- Mo2O3 (molybdenum(III) oxide) in R-3c: r²SCAN mass density 7.62 g/cm^3, ΔE vs. competing phases 27 meV/atom, atomisation energy per atom 5.81 eV per atom, Fermi-level density of states 0.13 per eV per atom
- NaBa16Cu31O32 in C2/m, (10-1) surface: r²SCAN ionization energy 3.34 eV
- Pm2Se3 in Pnma: HSE06 (remark: 4f levels left out) calculated smallest direct band-gap energy Eg,dir 0.92 eV, calculated band-gap energy (incl. SOC) 0.85 eV
- MgCu2 in Fd-3m: r²SCAN elastic shear modulus 40 GPa, modulus of elasticity 107 GPa [lab value: shear modulus 36 GPa (Voigt average from measured stiffnesses)]